{"formula": "gaseous PbI4", "case": "name: lead tetraiodide", "xc": "ωB97X-D3(BJ)", "Hirshfeld charge q(Pb) [e]": 0.30, "Hirshfeld atomic charge of each I [e]": -0.08}
{"formula": "gaseous PbOF2⁻", "case": "doublet, anion of: difluorooxolead", "xc": "ωB97X-D3(BJ)", "Hirshfeld charge q(Pb) [e]": 0.30, "Hirshfeld charge q(O) [e]": -0.41, "Hirshfeld atomic charge of each F [e]": -0.45, "Hirshfeld spin on Pb": 0.03, "Hirshfeld spin on O": 0.96, "Hirshfeld spin population on each F atom": 0.01}
{"formula": "gaseous PbBr2⁺", "case": "doublet, cation of: lead dibromide", "xc": "ωB97X-D3(BJ)", "Hirshfeld charge q(Pb) [e]": 0.85, "Hirshfeld atomic charge of each Br [e]": 0.07, "Hirshfeld spin on Pb": -0.01, "Hirshfeld spin population on each Br atom": 0.50}
{"formula": "gaseous PbBr3⁺", "case": "singlet, rearranged, cation of: lead tribromide", "xc": "ωB97X-D3(BJ)", "Hirshfeld charge q(Pb) [e]": 0.70, "minimum Hirshfeld charge on a single Br atom [e]": -0.11, "most positive Br net atomic charge by Hirshfeld partitioning [e]": 0.21}
{"formula": "gaseous PbCl4", "case": "name: lead tetrachloride", "xc": "ωB97X-D3(BJ)", "Hirshfeld charge q(Pb) [e]": 0.58, "Hirshfeld atomic charge of each Cl [e]": -0.14}
{"formula": "gaseous Pb(OH)", "case": "name: hydroxolead", "xc": "ωB97X-D3(BJ)", "Hirshfeld charge q(Pb) [e]": 0.30, "net Hirshfeld charge of the hydroxide ligand [e]": -0.30, "Hirshfeld spin on Pb": 0.95, "Hirshfeld N_α − N_β for the hydroxo ligand": 0.04}